Computed values

r2SCAN+rVV10//rev-vdW-DF2 predicts that the reaction Ir(CH2CHCHCH2)(Cp)* → Ir(CH2CHCCH2)(Cp)* + H* on Ir(111) precovered with 5.6 NH per nm² (1.61 nm² of surface per periodic cell) (remark: the same calculation in rev-vdW-DF2 missed its lab check on clean surfaces' barriers; the layer has a lower arrangement that the search missed; counts from the reactant's rearranged layer; the top may be too high, as its layer is in a higher form than the reactant's; the search may have missed a lower arrangement of the layer; any barrier to entering the layer is left out) has an energy of the transition state relative to the gas-phase reactant of -0.11 eV.
optB88-vdW//rev-vdW-DF2 predicts that bond cleavage in CH3OH* to yield CH2OH* and H* on Rh(111) with an acetylacetonate adlayer of 1.9 ligands nm⁻² (1.57 nm² cell, acac: acetylacetonate) (remark: the same calculation in rev-vdW-DF2 missed its lab check on clean surfaces' barriers; the barrier may be too high, as the path starts above the reactants' lowest state; any barrier to entering the layer is left out) has an energy of the transition state relative to the gas-phase reactant of -0.17 eV.
r2SCAN+rVV10//rev-vdW-DF2 gives HCOOH* decomposition into HCO* and OH* on the Ru(0001) surface carrying 1.9 chd per nm² (1.59 nm² cell, chd: 1,3-cyclohexadiene) (remark: the same calculation in rev-vdW-DF2 missed its lab check on clean surfaces' barriers; any barrier to entering the layer is left out) an energy of the transition state relative to the gas-phase reactant of -0.66 eV.
RPBE//rev-vdW-DF2 gives *NH3 → *NH2 + *H on Mo(110) predosed with iodine to 6.2 atoms nm⁻² (1.12 nm² of surface per periodic cell) (remark: any barrier to entering the layer is left out) an energy of the transition state relative to the gas-phase reactant of 0.92 eV.